Cu3Au-type TiPt3; DFT (r2SCAN); superconducting transition temperature for μ* = 0.10: 0.00 K; superconducting transition temperature for μ* = 0.16: 0.00 K